Simulation summary

Formula	System	Method	Remark	Result
aqueous oxidation of the Si-As bond of Si(OH)3-AsH2 (a cluster model of arsenic-doped silicon) by H2O2	3 further explicit waters, etchant at 1 mol/L, multistep oxidation	PBE0-D3(BJ)/SMD//B3LYP-D4	this method missed its lab check; in ωB97M-V/SMD it lies below a neighboring minimum, so is no barrier from that side	G(TS1) − G(separated reactants) for Si–O bond formation with H transfer at 25 °C 66.7 kJ/mol; Gibbs free energy of the second transition state (H transfer) relative to the separated reactants at 25 °C 62.7 kJ/mol
aqueous-phase oxidation of InCl2(H2O)-NH2 (a model cluster for InN) with H2O2 at the In-N bond	3 further explicit waters, etchant at 1 mol/L, multistep oxidation	r²SCAN-D4/SMD//B3LYP-D4	this method missed its lab check; no saddle was found, so a constrained structure stands in for it; includes the metal's uptake of water; the metal may hold too few waters	Gibbs free energy of the first transition state (In-O bond formation) relative to the separated reactants at 25 °C 31.5 kJ/mol
the aqueous cleavage of the Si-C bond of Si(OH)3-CH2SiH3 (a cluster model of SiC or SiCO) by water	3 further explicit waters, in pure water, associative path	ωB97M-V/SMD//B3LYP-D4	this method missed its lab check; in ωB97M-V/SMD it lies below a neighboring minimum, so is no barrier from that side	first transition-state Gibbs energy referenced to infinitely separated reactants (silicon–oxygen bond formation and 2 hydrogen transfers, 25 °C) 109.5 kJ/mol
Si–Si bond scission by OH⁻ in water for the silicon model cluster SiF3–SiH3	3 further explicit waters, etchant at 1 mol/L, associative path	r²SCAN-D4/SMD//B3LYP-D4	this method missed its lab check; no saddle was found, so a constrained structure stands in for it	Gibbs free energy of the first transition state (Si-O bond formation) relative to the separated reactants at 25 °C 37.4 kJ/mol
the aqueous cleavage of the Al-O bond of Al(OH)2(H2O)-OAl(OH)2(H2O) (a cluster model of Al2O3) by HO2⁻ (keeping its O-O bond)	3 further explicit waters, etchant at 1 mol/L, a path on which the metal first binds the new group	LC-ωPBE-D3(BJ)/SMD//B3LYP-D4	this method missed its lab check; in ωB97M-V/SMD it lies below a neighboring minimum, so is no barrier from that side; includes the metal's uptake of water; the metal may hold too few waters; forms with a further bridge, which can be much lower, were left out	Gibbs free energy of the first transition state (Al-O bond formation) relative to the separated reactants at 25 °C -17.3 kJ/mol; relative Gibbs energy of TS2 (2 H transfers, 25 °C, separated reactants = 0) -22.8 kJ/mol
F⁻-induced Si-O bond rupture with NH4⁺ present in the Si(OSiH3)F2-OSiH3 cluster model of SiO2 in aqueous media	3 further explicit waters, etchant at 1 mol/L, its parts already together, associative path	ωB97M-V/C-PCM//B3LYP-D4	this method missed its lab check; in ωB97M-V/SMD it lies below a neighboring minimum, so is no barrier from that side	Gibbs free energy of the first transition state (Si-F bond formation) relative to the separated reactants at 25 °C 21.8 kJ/mol; G(TS4) − G(separated reactants) for Si-O cleavage at 25 °C 29.0 kJ/mol
the aqueous cleavage of the Si-F bond of SiH(SiH3)2-F (a cluster model of silicon after a halogen's etch) by OH⁻	3 further explicit waters, etchant at 1 mol/L, associative path	r²SCAN-D4/SMD//B3LYP-D4	this method missed its lab check; in ωB97M-V/SMD it lies below a neighboring minimum, so is no barrier from that side	first transition-state Gibbs energy referenced to infinitely separated reactants (silicon–oxygen bond formation and 2 hydrogen transfers, 25 °C) 26.9 kJ/mol
aqueous cleavage of the Si-Br bond of Si(SiH3)3-Br (a cluster model of silicon after a halogen's etch) by water (helped by F⁻)	3 further explicit waters, etchant at 1 mol/L, associative path	ωB97M-V/C-PCM//B3LYP-D4	this method missed its lab check; no saddle was found, so a constrained structure stands in for it; in ωB97M-V/SMD it lies below a neighboring minimum, so is no barrier from that side	Gibbs free energy of the first transition state (Si-O bond formation) relative to the separated reactants at 25 °C 32.1 kJ/mol
reaction in which H3PO4 cleaves the Si–O bond of the borosilicate glass model fragment SiF3-OB(OH)2 in an aqueous medium	3 further explicit waters, etchant at 1 mol/L, associative path	r²SCAN-D4/SMD//B3LYP-D4	this method missed its lab check; in ωB97M-V/SMD it lies below a neighboring minimum, so is no barrier from that side	Gibbs free energy of the first transition state (Si-O bond formation) relative to the separated reactants at 25 °C 23.3 kJ/mol; relative Gibbs energy of the third transition state (hydrogen transfer, 25 °C, separated reactants = 0) 0.8 kJ/mol; Gibbs free energy of the fourth transition state (H transfer) relative to the separated reactants at 25 °C 13.2 kJ/mol; Gibbs energy of the fifth transition state relative to the separated reactants (Si-O breaks and H transfer, 25 °C) 17.9 kJ/mol
aqueous germanium–germanium bond oxidation in the GeH(GeH3)F–GeH3 cluster model of Ge with peracetic acid as the oxidant	3 further explicit waters, etchant at 1 mol/L, multistep oxidation	ωB97M-V/SMD//B3LYP-D4	this method missed its lab check; in ωB97M-V/SMD it lies below a neighboring minimum, so is no barrier from that side	first transition-state Gibbs energy referenced to infinitely separated reactants (germanium–oxygen bond formation and 2 hydrogen transfers, 25 °C) 59.9 kJ/mol
the aqueous cleavage of the Ge-Ge bond of GeH3-GeH3 (a cluster model of germanium) by F⁻	3 further explicit waters, etchant at 1 mol/L, direct path with no adduct	LC-ωPBE-D3(BJ)/SMD//B3LYP-D4	this method missed its lab check; no saddle was found, so a constrained structure stands in for it	ΔG(TS1) vs. separated reactants (Ge-F forms, Ge-Ge breaks, 25 °C) 155.9 kJ/mol; ΔG_TS2 relative to the free reactants (Ge-O bond forming, T = 25 °C) 157.1 kJ/mol
rupture of the Si–H bond in SiF3-H on reaction with F⁻ in aqueous medium	3 further explicit waters, etchant at 1 mol/L, associative path	PBE0-D3(BJ)/SMD//B3LYP-D4	this method missed its lab check; no saddle was found, so a constrained structure stands in for it	Gibbs free energy of the first transition state (Si-F bond formation) relative to the separated reactants at 25 °C 32.4 kJ/mol
the aqueous cleavage of the Si-N bond of Si(OH)3-N(SiH3)2 (a cluster model of silicon nitride) by water	3 further explicit waters, in pure water, associative path	PBE0-D3(BJ)/SMD//B3LYP-D4	this method missed its lab check; in ωB97M-V/SMD it lies below a neighboring minimum, so is no barrier from that side	first transition-state Gibbs energy referenced to infinitely separated reactants (silicon–oxygen bond formation and 2 hydrogen transfers, 25 °C) 88.6 kJ/mol
hydrolytic cleavage of the germanium–oxygen bond of the GeO2 model compound Ge(OH)3-OGe(OH)3 by H2O in an aqueous medium	3 further explicit waters, in pure water, associative path	PBE0-D3(BJ)/SMD//B3LYP-D4	this method missed its lab check; in ωB97M-V/SMD it lies below a neighboring minimum, so is no barrier from that side	Gibbs free energy of the first transition state (Ge-O bond formation) relative to the separated reactants at 25 °C 29.0 kJ/mol; Gibbs free energy of the second transition state (H transfer) relative to the separated reactants at 25 °C 39.6 kJ/mol; relative Gibbs energy of the third transition state (hydrogen transfer, 25 °C, separated reactants = 0) 38.2 kJ/mol
splitting of the Ge–Ge bond of the SiGe model cluster Ge(SiH3)2(OH)-GeH3 on reaction with the F⁻ anion under aqueous conditions	3 further explicit waters, etchant at 1 mol/L, direct path with no adduct	ωB97M-V/C-PCM//B3LYP-D4	this method missed its lab check; no saddle was found, so a constrained structure stands in for it	ΔG(TS1) vs. separated reactants (Ge-F forms, Ge-Ge breaks, 25 °C) 110.2 kJ/mol
aqueous oxidation of the Si-Si bond of SiH(OSiH3)2-SiH3 (a cluster model of silicon's native oxide) by HO2⁻	3 further explicit waters, etchant at 1 mol/L, multistep oxidation	r²SCAN-D4/SMD//B3LYP-D4	this method missed its lab check; no saddle was found, so a constrained structure stands in for it; in ωB97M-V/SMD it lies below a neighboring minimum, so is no barrier from that side	Gibbs free energy of the first transition state (Si-O bond formation) relative to the separated reactants at 25 °C 16.4 kJ/mol